Simulation summary

LAK + Landauer transport gives the junction of 4 hcp Re(0001) monolayers sandwiched between bcc Mo(110) electrodes (listed from the bottom up, matched at 14:15:14 surface cells, strained by up to 0.9%, each crystal's close-packed rows turned from the last one's by 11° then 11°) (remark: the same calculation in r2SCAN missed its lab check on sharp joins of pure metals; an idealized interface) an ASR (area-specific resistance) of 1.41 fΩ m², a mean electron reflection probability of 61.0 % and an area-normalized Landauer conductance of 0.4327 ×10¹⁵ S/m². rev-vdW-DF2 gives an ordered monolayer of the phosphonic acid C8H19O3P (R-PO(OH)2 → RPO3H* + H*, R = octyl, H* on a surface anion) on bare wurtzite ZnO(10-10) (remark: this kind of calculation missed its lab check; at one density or more, a proton has passed between the heads, so the equation gives their average form; at one density or more, protons moved, so the layer isn't quite the equation's product) an optimal packing density among 2.39, 2.98 and 3.98 (lowest energy per molecule) of 2.98 molecules/nm². r²SCAN-D4//ωB97X-D3(BJ) predicts that the gas-phase dissociative ionization e⁻ + GeMe3(NH2) → GeMe3⁺ + NH2 + 2 e⁻ (remark: not checked against measurements) has a 0 K thermochemical limit for the reaction of 9.91 eV. RPBE predicts that W at the coincidence interface of Ru(0001) with Ti(0001) (one solute atom per 1.01 nm², matched at 16:13 surface cells, rotated by 13.9°, Ti strained by 2.2% and 2.2%) (remark: the same calculation in r2SCAN missed its lab check; an idealized interface, with no sites tried inside the Ti; the conductor would break within itself first) has a change in Griffith work of interfacial separation per solute atom (Rice-Wang, negative if embrittling), solute on the ruthenium fracture surface of -0.31 eV. r²SCAN+rVV10 predicts that the reaction [C4H7O2]* + MoCl5 → Cl* + [C4H7O2]MoCl4 at a full inhibitor layer of butanoic acid (bound by nPrCOOH + NH2* → C4H7O2* + NH3; 4.3 per nm²), less one molecule per cell, on amorphous Si3N4 with 4.3 NH2 and 4.3 NH per nm² (1.16 nm² cell) (remark: an unconfirmed saddle; one patch of a glass that a learned potential made; the slab has a lower form) has a r‡(Mo–O) for the reacting atoms of 2.38 Å, a r‡(Cl–Si) for the reacting atoms of 2.76 Å, a r‡(Mo–Cl) for the reacting atoms of 2.54 Å and a r‡(O–Si) for the reacting atoms of 1.99 Å. LAK on r²SCAN geometries gives a Zn atom (bonded to 4 O; 3.30 Å from the defect) at an O vacancy holding one H (charge -1; as H on metal; the missing O was bonded to 1 In and 2 Zn; nearest metals Zn at 1.9 Å, In at 2.2 Å, Zn at 2.4 Å, Ga at 3.0 Å and Zn at 3.5 Å) in a-InGaZnO4 (remark: such values missed their lab check; a learned potential made the glass; metals trap two of the electrons, and in HSE06 such forms are almost never as stable as charge +1) a C_Q(⁶⁷Zn) of -15.2 MHz. rev-vdW-DF2 predicts that a stack of MoS2, WS2 and WS2 (bottom to top) in AbA BcB CbC stacking (sites lettered from the bottom, anions in capitals, strained to a common lattice) (remark: not checked against measurements) has a VBM relative to the vacuum level above of -5.464 eV and a conduction band minimum relative to the top vacuum level of -4.457 eV. r²SCAN+rVV10 + harmonic transition-state theory on rescaled r²SCAN geometries and vibrations predicts that migration of the B interstitial in intermetallic Al3Sc in Pm-3m, No. 221 (remark: not checked against measurements) has a log10 of the diffusion coefficient in m²/s at 100 °C of -28.8, a log10 of the diffusion coefficient in m²/s at 400 °C of -18.6, a log10 of the diffusion coefficient in m²/s at 800 °C of -13.9, a diffusion activation energy Q (from the slope of the Arrhenius plot at 400 °C) of 1.69 eV and a log10 of the diffusion pre-exponential factor D_0 (m²/s) at 400 °C of -5.9. r²SCAN-D4//ωB97X-D3(BJ) predicts that the gas-phase dissociation SiMe(NMe2)3 → SiMe(NMe2)2 + NMe2 (remark: not checked against measurements) has a bond dissociation energy at 0 K of 3.79 eV. harmonic transition-state theory on rev-vdW-DF2 gives the dissociation of CH3Cl* into CH3* and Cl* on the Si-terminated TiSi(210) surface (lattice parameters b < c < a) (remark: this method missed its lab check on barriers) a log10 of the forward rate constant in s⁻¹ at 200 °C of 3.1, a log10 of the forward rate constant in s⁻¹ at 300 °C of 4.8, a log10 of the forward rate constant in s⁻¹ at 400 °C of 6.0, a log10 of the reverse rate coefficient in s⁻¹ per surface site at 300 °C, for unit coverages of the reacting species of -5.2 and a common logarithm of the reaction probability per molecule striking the surface from the gas at 300 °C of -4.5. r²SCAN+rVV10 predicts that Sn adatom on free-standing 1H-MoS2 monolayer with a θ = 21.8° 5-7 tilt GB featuring Mo-Mo bonds (where it lands) has an atoms-in-molecules (AIM) charge on Sn of 0.87 e, a Hirshfeld-partitioned spin magnetization on Sn of 0.00 Bohr magnetons, a total magnetic moment of 0 Bohr magnetons and a nearest-neighbor Sn–Mo distance of 2.97 Å. RPBE ΔSCF on r²SCAN+rVV10 geometries gives a surface Ti atom (bonded to H and 7 Si, and to C and Ga of the adsorbate; level with the adsorbate-free surface's top heavy atom) beside reacted GaMe3 (split into C2H6Ga (on Si and Ti) and CH3 (on Si and Ti)) on clean C54-TiSi2(001) slab (coverage 0.64 per nm²) (remark: its lab check passed, but had no case like this; the thin slab distorts; the surface is metastable, as it has a lower form; its calibration, in a metal, may not carry over; other products may be lower) an E_B(Ti 2p3/2) (E_F = 0, calibrated to one experimental line) of 453.85 eV.